quartz (silica) (P3_221, No. 154), C atom occupying a Si lattice site next to the Cu interstitial, q = 0, point group C1 by HSE06 at r²SCAN's lattice => mean distance from C to 2 O neighbours (for the defect's C) 1.279 Å